Simulation summary

Compound & Symmetry & System & Functional & Remark & Result \\
\hline
Hf$_{3}$SiC & Cmcm, No. 63 & - & HSE12s & - & DOS near E$_{F}$ (about ±0.2 eV) 0.411 states/eV per atom \\
NiPtAl$_{2}$ & I-4m2, No. 119 & - & PBEsol+DMFT & - & max. long-lived d moment (PM state) 0.024 μ_B; largest instantaneous d-shell moment m$_{inst}$ 0.956 μ_B; quasiparticle mass renormalization 1.121 \\
HfZrInN & P-3m1, No. 164 & - & HSE06 & - & computed bandgap 0.00 eV \\
IrNi$_{5}$ & Cmmm, No. 65 & -2.25% biaxial strain in the (010) plane & PBEsol & without LO-TO splitting & maximum zone-center phonon frequency (no LO-TO splitting) 300 cm-1 \\
NbSn3Se8 & P2/m & - & LDA & - & DOS near E$_{F}$ (about ±0.4 eV) 0.281 states/eV per atom \\
ordered Ta$_{0.5}$Nb$_{1.5}$Se & P4mm, No. 99 & - & rVV10 & - & formation enthalpy -0.48 eV atom⁻¹ \\
ordered CdSe$_{0.5}$S$_{0.5}$ & P-4m2, No. 115 & 4 + 4 superlattice & PBEsol+D3 & - & average volume per atom 26.1 Å³ per atom \\
ordered AgIn$_{0.5}$Ga$_{0.5}$Se$_{0.5}$Te$_{1.5}$ & P1, No. 1 & at 4 GPa & MACE-MPA-0 (machine-learned potential) & - & average volume per atom 29.3 Å³ per atom \\
ZrCuGa$_{2}$ & P4/nmm, No. 129 & - & PBEsol & without LO-TO splitting & maximum zone-center phonon frequency (no LO-TO splitting) 254 cm-1 \\
Sr$_{2}$IrRuFe$_{2}$Sn$_{4}$ & C222, No. 21 & - & HSEsol & - & computed bandgap 0.00 eV \\
BaZnSnSi$_{2}$ & I-4m2, No. 119 & on the lattice of BaZnAlSi2 & r²SCAN & - & ρ × λ parallel to the c axis 9.848 10⁻¹⁶ Ω m² \\
Y$_{4}$Au$_{3}$Zn & P4/mmm, No. 123 & - & HSE06 & - & lowest ω$_{opt}$(Γ) (< 0 if imaginary) 42.93 cm-1 \\